First-principles data

NbOClBr2 (#5), -2.4% [100] uniaxial strain by r2SCAN+D3(BJ) => computed minimum direct band gap 2.349 eV
VNO5 (#129) by BEEF-vdW => computed minimum direct band gap 1.460 eV
Y2S2Se (Immm) by evGW0@r2SCAN => computed minimum direct band gap 3.641 eV
InAl3S4 (#186) by HSE06+D3(BJ) => computed minimum direct band gap 3.072 eV, harmonic mean of the directional hole effective masses 0.583 mₑ, Voigt–Reuss–Hill shear modulus 23.58 GPa, isotropic Young's modulus in the Voigt–Reuss–Hill (VRH) scheme 59.03 GPa, elastic tensor component C11 112.4 GPa, elastic tensor component C12 33.36 GPa
Sr2SbCl (#166) by HSE06 => computed minimum direct band gap 1.602 eV
ScSbF6 (C2/m), on the lattice of InSbF6 by HSE06 => computed minimum direct band gap 5.664 eV
In2SeS (#8) by r2SCAN+rVV10 => computed minimum direct band gap 1.809 eV
SrMg2Bi2 (I4/mmm), -2% biaxial strain in the (001) plane by GW (G₀W₀@r2SCAN) => computed minimum direct band gap 0.933 eV
SiBr2Cl (#12) by HSE06+D3 => computed minimum direct band gap 5.449 eV
Th3Se3H3IBr2 (#8) by vdW-DF-cx => computed minimum direct band gap 2.747 eV
Al6P5As (#115), +1.6% [001] uniaxial strain by HSE06 => computed minimum direct band gap 2.256 eV
Sr3Al2O6 (#139), pressurized to 6 GPa by HSE06 => computed minimum direct band gap 3.886 eV [observed: Sr3Al2O6 (Pa-3) at ambient pressure: band gap = 6.3 eV]
TiSSe (#31), at the lattice parameters of SnSSe by r2SCAN+D3(BJ) => computed minimum direct band gap 0.614 eV
TiSiC2 (#160), pressurized to 3 GPa by r2SCANh => computed minimum direct band gap 2.230 eV
vacancy-ordered double perovskite Cs2HfBr6 by r2SCAN => computed minimum direct band gap 3.704 eV
MgLuNO (#51) by DD-r2SCANH => computed minimum direct band gap 3.274 eV